[LAK] (010)-oriented orthorhombic ordered Sc0.8Al0.2N surface in Immm, d_slab = 8.9 Å: IP = 3.89 eV
[MACE-MPA-0+D3(BJ) (machine-learned potential)] tetragonal SrHfO3 in I4/mcm: V/N = 13.7 Å3/atom
[HSE06@PBE] (11-20)-oriented rhombohedral AlBN2 surface in R3m, d_slab = 5.7 Å: IP = 6.20 eV
[PBEsol] tetragonal VFe2Co in P4/mmm (remark: doubtful): elastic tensor component C12 = 179.2 GPa, elastic tensor component C13 = 168.1 GPa, elastic tensor component C33 = 322.4 GPa, elastic tensor component C44 = 114.4 GPa, maximum atom-resolved spin moment = 1.787 Bohr magnetons
[vdW-DF] monoclinic Al3Ta3N8 in Pm, neutral Al vacancy (V_{Al}) (site 3 of 3), supercell size: 42 atoms: M_tot per cell = 3 Bohr magnetons, maximum atom-resolved spin moment = 0.739 Bohr magnetons
[PBE] rhombohedral ZnGeN2 in R3m, Si replacing N (Si_{N}) (next to 1 Ge and 3 Zn), at a (0001) biaxial strain of -0.8% (ordered structure's axes), site fraction 1/14: M_tot per cell = 1.081 Bohr magnetons, maximum atom-resolved spin moment = 0.195 Bohr magnetons
[r2SCAN+rVV10] trigonal VWCrN3 in P3m1, C replacing N (C_{N}) (next to 3 Cr and 3 W), C doping level: 16.7%: DOS within ~0.4 eV of EF = 0.508 states/eV per atom
[PBE] (100)-oriented monoclinic YTaO4 surface in P2_1, d_slab = 15.5 Å: conduction band minimum below the vacuum level = 3.71 eV
[PBE] (110)-oriented half-Heusler MnNiAs surface, d_slab = 10.0 Å: WF = 4.45 eV
[PBEsol] B3 AlP: a = 5.467 angstrom, density = 2.355 g cm⁻³, mean nearest-neighbour (NN) spacing = 2.367 angstrom, mean Al–neighbor distance (4 nearest neighbors) = 2.367 angstrom [experimental value: a = 5.46 Å (300 K), density = 2.4 g/cm³ (cubic, 300 K)]
[PBEsol] trigonal TiTaC in P3m1: calculated band gap = 0.00 eV
[PBE] (11-20)-oriented rhombohedral ordered CdS0.5Se0.5 surface in R-3m, d_slab = 5.9 Å: surface energy per unit area = 0.60 J/m^2